Computed values

compound & symmetry & system & method & average outward displacement of the defect's nearest neighbors [angstrom] & largest atomic shift in the host crystal [angstrom] \\
\hline
Sc2Ir3Sn2 & R3m & neutral Ir vacancy (site 3 of 3), 28-atom cell & r²SCAN & -0.012 & 0.081 \\
Mo3 Se8 V1 & P-6m2, no. 187 & neutral missing selenium atom (Va_Se) (site 4 of 4), supercell of 36 atoms & r2SCAN+rVV10 & -0.001 & 0.071 \\
In1 La5 Te4 & I4/m, no. 87 & neutral missing tellurium atom (v_Te), supercell of 30 atoms & r²SCAN & -0.030 & 0.051 \\
Ti4Pd4Zn & I4/mmm & neutral Zn-on-Ti antisite, 27-atom cell & r²SCAN & -0.004 & 0.116 \\
ordered GaP0.5As0.25Sb0.25 & P-4m2, no. 115 & neutral antisite arsenic on the phosphorus sublattice (As_P), supercell of 32 atoms & r²SCAN & 0.061 & 0.066 \\
filled skutterudite ThRu4P12 & - & neutral antisite phosphorus on the ruthenium sublattice (P_Ru), supercell of 34 atoms & r²SCAN & 0.074 & 0.118 \\
ordered In0.875Ga0.125Te0.25Se0.75 & Pm, no. 6 & neutral missing indium atom (v_In) (site 2 of 7), supercell of 32 atoms & r2SCAN+D3(BJ) & -0.364 & 1.048 \\
Hg1 S3 Zn2 & R3, no. 146 & neutral missing zinc atom (v_Zn) (site 2 of 2), supercell of 24 atoms & r²SCAN & -0.066 & 0.214 \\
CaSeO4 & I41/a & neutral Ca vacancy, 24-atom cell & r²SCAN & 0.047 & 0.219 \\
Co4 Nb1 Ni1 & F-43m, no. 216 & neutral antisite niobium on the nickel sublattice (Nb_Ni), supercell of 24 atoms & r²SCAN & 0.046 & 0.087 \\
Ba3Gd4O9 & R3 & neutral Gd vacancy (site 3 of 4), 32-atom cell & GGA-PBEsol & 0.299 & 0.339 \\
Al3 V1 Zr2 & R-3m, no. 166 & neutral antisite aluminum on the zirconium sublattice (Al_Zr), supercell of 24 atoms & r²SCAN & 0.012 & 0.072 \\